rev-vdW-DF2 gives adsorbed Al atom on Rh(211) (remark: this method missed its lab check) a formation energy referenced to solid Al of -2.13 eV. rev-vdW-DF2 gives Ru(0001) with adsorbed CH2C(CH2)CHO (remark: this method missed its lab check) a formation energy referenced to gas-phase CH4, H2O and H2 of 2.90 eV. DD-PBE0 gives an interstitial H2O (molecular or as 2 OH) in low-density amorphous InGaZnO4 (ρ = 4.75 g/cm³) (at a site beside a void where it rests at charge 0 as two hydroxyls, with O bonded to Zn at 2.01 Å, In at 2.29 Å, In at 2.30 Å, and O bonded to Ga at 1.91 Å, In at 2.35 Å, Fermi level at the conduction band minimum, against water vapour) (remark: a learned potential made the glass; not checked against measurements, and a related check on crystals missed; without dispersion; one site in one model) an E^f (q = 0) of -1.23 eV. HISS gives interstitial hydrogen near the interface between Si4O5N2 and Si(001) (0.5 Å into the amorphous Si4O5N2 from interface 1, bonded to 1 Si at charge +1, bonded to 1 Si at charge -1, Fermi level at the VBM of Si, against H2 molecules) (remark: one site in one model; includes a wider rearrangement of the stack; not checked against measurements) a defect formation energy E_f for q = +1 of -0.49 eV. rev-vdW-DF2 predicts that SiCl2SiCl3 adsorbed on Si-terminated CoSi2(111) precovered with 2.0 Co(Cp) per nm² (lateral cell area: 1.49 nm²) (remark: this method missed its lab check on clean surfaces) has a formation energy referenced to gas-phase HCl, SiH4 and H2 of -5.58 eV. HSE06 (relaxed in HSE06) gives interstitial H in non-crystalline In-Zn oxide of metal ratio In:Zn = 1:5 (average over sites, Fermi energy at the conduction band bottom, with respect to ½H2) (remark: a learned potential made the glass; not checked against measurements; some of its traps are shallow in r2SCAN, and may ionise in a larger cell) an E^f (q = -1) of 0.81 eV. rev-vdW-DF2 gives surface-bound W(OH) on silicon-terminated tetragonal WSi2(112) (remark: this method missed its lab check) an energy of formation from W(s), H2O(g) and H2(g) of -0.53 eV. rev-vdW-DF2 gives Mo(111) with adsorbed CHCH(C)O (remark: this method missed its lab check) a formation energy referenced to gas-phase CH4, H2O and H2 of 1.89 eV.